{"compound": "NiSi", "space_group": "Pnma", "system": "free-standing 0.43 nm diameter [010] nanowire, 4 atoms per repeat, as Ni2Si2, 300 K, current along the wire", "method": "RPBE on rescaled r²SCAN geometries", "remark": "not checked against measurements; gapped, so only thermal carriers conduct and the value is very unsure", "G_ball [G₀]": 0.0512, "Sharvin conductance per unit cross section GSh/A [×10¹⁵ S/m²]": 0.0270, "conductance per unit cross section relative to bulk in the ballistic limit": 0.0479, "CRTA conductivity divided by the bulk value at identical τ": 0.0246}
{"compound": "Hf5Ir3", "space_group": "P63/mcm", "system": "r2SCAN structure", "method": "r²SCAN + SOC + Boltzmann transport with a constant mean free path", "remark": "the same calculation in r2SCAN missed its lab check; so anisotropic that a polycrystal's value can lie far from the mean", "effective carrier density derived from the magnitude of the averaged Hall coefficient at 295 K [×10²² cm⁻³]": 1.24, "μH(295 K) per nm of mean free path [cm2/V·s]": 1.98}
{"compound": "[In(CH4N2S)(H2O)5]³⁺ dissolved in water", "system": "octahedral, singlet, ligand bound by 1 S; ligand, in any protonation state: thiourea", "method": "ωB97M-V/SMD//B3LYP-D4 with no outer waters", "IAO-derived charge on the indium atom [e]": 1.54, "intrinsic atomic orbital charge on the thiourea ligand [e]": 0.52, "mean IAO charge of the aqua ligands [e]": 0.19, "q_IAO(most positive H) [e]": 0.446}
{"compound": "amorphous InGaZnO4 of low density (4.75 g/cm³)", "system": "In atom (neighbours O at 2.09, 2.10, 2.14, 2.21 and 2.22 Å; nearest metal Ga at 2.99 Å; 3.76 Å from the defect) at an O vacancy holding one H (charge 0; as H on metal; the missing O was bonded to 1 In, 1 Ga and 1 Zn; nearest metals In at 1.7 Å, Zn at 2.2 Å, Zn at 3.2 Å, In at 3.4 Å and Ga at 3.4 Å)", "method": "HSE06 on r²SCAN geometries", "remark": "not checked against measurements; a learned potential made the glass; this method's Ga and In couplings were 30 to 70% too small in two measured radicals; the isotropic part lacks core polarization; this form is never the stable one in HSE06", "isotropic hyperfine constant A_iso of ¹¹⁵In [MHz]": 106, "smallest-magnitude principal value of the ¹¹⁵In hyperfine tensor [MHz]": 103, "¹¹⁵In HFCC (intermediate-magnitude principal component) [MHz]": 104, "largest-magnitude principal value of the ¹¹⁵In hyperfine tensor [MHz]": 112}
{"compound": "SiF3I adsorbed on the Si-terminated (10-11) surface of hexagonal MoSi2", "method": "optB88-vdW//rev-vdW-DF2", "remark": "the same calculation in rev-vdW-DF2 missed its lab check on binding energies", "ΔG_ads (harmonic approximation, 200 °C, 10 Pa) [eV]": 0.78, "ΔG_ads (harmonic approximation, 300 °C, 10 Pa) [eV]": 1.02, "ΔG_ads (harmonic approximation, 400 °C, 10 Pa) [eV]": 1.26}
{"compound": "Al", "space_group": "Fm-3m, cubic", "system": "Cr replacing Al at the coherent twin interface with (111) twin plane", "method": "DFT (r2SCAN)", "magnetic moment of the chromium atom on the lattice site closest to the fault [μ_B]": 2.95, "local magnetic moment on Cr in the bulk-like region away from the fault [μ_B]": 2.93}
{"compound": "In-Ga-Zn oxide (amorphous, 4:2:3 metal atomic ratio)", "system": "96 O atoms, non-defective cell, melt-quench realization 1", "method": "DFT (r2SCAN)", "remark": "not checked against measurements; a learned potential made the glass", "standard deviation of per-atom O 1s binding-energy shifts in the initial-state approximation [eV]": 0.30, "min. O 1s ΔEB (initial state, vs. mean) [eV]": -0.69, "ΔBE_max(O 1s) (initial-state approximation, referenced to the site average) [eV]": 0.69}
{"compound": "the reaction CCHCHCHCHC* → CHCHCHC* + CHC* on Si-terminated C54-TiSi2(111)", "method": "harmonic transition-state theory on RPBE//rev-vdW-DF2", "remark": "the barrier may be far too high, as the path may not begin at the reactant's lowest pose", "decadic logarithm of the forward rate coefficient in s⁻¹ at 200 °C": 1.7, "decadic logarithm of the forward rate coefficient in s⁻¹ at 300 °C": 3.7, "decadic logarithm of the forward rate coefficient in s⁻¹ at 400 °C": 5.2}
{"compound": "aqueous conversion of [Au(HSO4)(OH)(H2O)2]⁺ (square planar, singlet, ligand bound by 1 sulfuryl O, protonated at sulfuryl O) to [Au(SO4)(H2O)2]⁺ (square planar, singlet, ligand bound by 2 sulfuryl O)", "system": "balanced by liquid water; ligand, in any protonation state: sulfate", "method": "r²SCAN-D4/SMD//B3LYP-D4 with no outer waters", "remark": "not checked against measurements", "ΔG° at 25 °C [kJ mol⁻¹]": 11.1}
{"compound": "diamond cubic Si", "space_group": "Fd-3m", "system": "Rh on Si's site, net spin 0 μB at charge +1 and 1 μB at charge 0", "method": "HSE06 + one-dimensional multiphonon theory", "remark": "from an extrapolated curve; other routes probably dominate; such values missed their lab check badly, and real capture can be far faster", "electron capture cross section by direct multiphonon emission at room temperature for the defect in charge state +1 [cm²]": 1.4e-17, "electron capture cross section by direct multiphonon emission at 150 K for the defect in charge state +1 [cm²]": 2.7e-19, "electron capture cross section by direct multiphonon emission at 450 K for the defect in charge state +1 [cm²]": 9.5e-17, "Cn (300 K, direct multiphonon capture, defect charge q = +1 before capture) [cm³/s]": 2.9e-10, "activation energy of the electron capture cross-section near 300 K, charge state +1 [eV]": 0.14}
{"compound": "breaking of the Ge-O bond in a cluster model of GeO2, Ge(OH)F2-OGe(OH)3, on reaction with HF in the aqueous phase", "system": "explicit solvation by 3 further H2O, 1 mol dm⁻³ etchant, by an associative mechanism", "method": "LC-ωPBE-D3(BJ)/SMD//B3LYP-D4", "remark": "this method missed its lab check; in ωB97M-V/SMD it lies below a neighboring minimum, so is no barrier from that side", "Gibbs free energy of the first transition state (Ge-F bond formation and H transfer) relative to the separated reactants at 25 °C [kJ mol⁻¹]": 21.2, "TS3 free energy referenced to the free reactants (H transfer, 25 °C) [kJ mol⁻¹]": -9.0, "ΔG(isolated reactants → H-transfer TS4) at 25 °C [kJ mol⁻¹]": -2.8}
{"compound": "an isolated pair of neutral Ga and Sb atoms", "system": "lowest electronic state found, spin-unrestricted", "method": "scalar-relativistic ωB97M-V", "remark": "unlike r2SCAN's", "N↑ − N↓ at 0.4 Å separation": 2}
{"compound": "the reaction SiH3CH2CHCH2* → SiH2CH2CHCH2* + H* on Si-terminated NiSi2(111)", "method": "RPBE//rev-vdW-DF2", "remark": "not checked against measurements", "reaction energy at infinite separation of the adsorbed species [eV]": -0.43}
{"compound": "gas-phase reaction e + SiH2(NCO) → SiH(NCO) + H⁺ + 2e", "method": "ωB97M-V//ωB97X-D3(BJ)", "remark": "not checked against measurements", "thermochemical threshold Eth(0 K) [eV]": 15.85}
{"compound": "amorphous SiO2 surface with a coverage of 4.1 OH/nm²", "system": "etch step (*O)2SiF2 + CHF3(g) → (*O)SiF3 + *OCHF2 (CHF3 breaking the Si-O back bond; once the site has reacted with 1 HF), Si center, neighbors before reaction F (1.57 Å), F (1.58 Å), O (1.60 Å) and O (1.61 Å), scission of the 1.61 Å bond, 1.45 nm² cell", "method": "transition-state theory on RPBE//r²SCAN+rVV10", "remark": "r2SCAN+rVV10 missed its lab check on barriers; one patch of a glass that a learned potential made; one site of one small amorphous model; the saddle may be that of another motion; the surface is metastable, as it has a lower form", "log10 of the rate of passage through the TS in s⁻¹ per free site from the gas-phase reactant at 1 Torr and 25 °C": -46.4, "log10 of the rate of passage through the TS in s⁻¹ per free site from the gas-phase reactant at 1 Torr and 250 °C": -25.9, "log10 of the rate of passage through the TS in s⁻¹ per free site from the gas-phase reactant at 1 Torr and 600 °C": -14.8}
{"compound": "HfZrO4", "space_group": "Pc", "system": "Cu on Hf's site, net spin 3 μB at charge +2 and 4 μB at charge +1, in a metastable form at charge +2", "method": "DD-r²SCAN", "remark": "the same atoms are lower as another defect; may be a broken-symmetry spin state; one charge is never the lowest (negative U); the spin is unsure; the host also self-traps holes; such values missed their lab check", "vertical photoionization energy for hole emission from charge state +2 [eV]": 2.09}